* gaseous EtCpH, name: 1-ethylcyclopentadiene: ωB97X-D3(BJ) shortest bond distance r(C–H) 1.092 angstrom, longest C-H bond 1.106 angstrom, minimum bond length d_min(C–C) 1.348 angstrom, bond length r_max(C–C) 1.526 angstrom
* δ-Ni₂Al₃ (space group P3̄m1): DFT (PBEsol) (remark: not checked against measurements) λ 0.138, transport electron-phonon coupling constant λ_tr along a 0.147, transport electron-phonon coupling strength λ_tr for current along c 0.131, logarithmic average phonon frequency ω_log 27.1 meV
* amorphous In-Ga-Zn-O (In:Ga:Zn = 2:1:1), O atom (bonded to 1 In, 1 Ga and 2 Zn; 3.51 Å from the defect) at interstitial H (charge +1; as a hydroxyl; nearest metals Zn at 2.4 Å, In at 2.6 Å, Zn at 2.6 Å, Ga at 2.7 Å and In at 2.8 Å): DFT (r2SCAN) (remark: such values missed their lab check; a learned potential made the glass; includes a lasting rearrangement of the glass) ¹⁷O QCC (C_Q) 4.55 MHz, asymmetry parameter η of the electric field gradient tensor 0.43
* an isolated pair of neutral Ar and Pt atoms, lowest electronic state found: scalar-relativistic r2SCAN highest occupied one-electron energy level at an internuclear separation of 2.2 Å -4.66 eV, highest occupied one-electron energy level at an internuclear separation of 2.4 Å -5.16 eV, highest occupied one-electron energy level at an internuclear separation of 2.6 Å -5.13 eV, highest occupied one-electron energy level at an internuclear separation of 2.8 Å -5.16 eV
* hexagonal Ti₅Si₃ (space group P6₃/mcm), Ti vacancy diffusion, self-diffusion: PBEsol on r2SCAN geometries (remark: not checked against measurements; activation energies built on it missed their lab check) migration energy along [001] 2.88 eV, upper limit on the migration energy for diffusion in all three dimensions 3.04 eV
* amorphous In-Ga-Zn-O (In:Ga:Zn = 1:3:6), O atom (bonded to 1 Ga and 3 Zn; 2.63 Å from the defect) at interstitial H (charge -1; as H on metal; nearest metals Ga at 1.6 Å, Zn at 2.1 Å, In at 2.7 Å, Zn at 3.2 Å and Ga at 3.3 Å): DFT (r2SCAN) (remark: not checked against measurements; a learned potential made the glass; usually not the lowest form at this charge; includes a lasting rearrangement of the glass; without the cell's charged background, about 0.2 eV higher per unit of positive charge; with the core hole its sign may differ) initial-state O 1s core-level binding energy shift relative to the O average in the defect-free film 0.11 eV, O 1s binding energy shift in the initial-state approximation, relative to the same atom without the defect 0.03 eV
* B in place of one Ni atom 4.4 Å below the Ni-terminated δ-Ni2Si(100) surface, axes b < a < c: rev-vdW-DF2 (remark: this method missed its lab check on pure metals; the clean slab may be magnetic) reaction energy for substituting B for Ni, consuming BH₃(g) and releasing 3/2 H₂(g) and ferromagnetic Ni(s) 1.54 eV
* ferroelectric LiTaO3 (space group R3c), Ti on Li's site: DFT (r2SCAN) (remark: the spin is unsure) number of unpaired electrons in the +3 charge state 0.0, number of unpaired electrons in the +2 charge state 1, number of unpaired electrons in the 0 charge state 1, number of unpaired electrons in the -1 charge state 0.0, Ti site-projected magnetic moment inside the PAW augmentation sphere, defect charge +2 0.74 μB, Ti site-projected magnetic moment inside the PAW augmentation sphere, defect charge 0 0.69 μB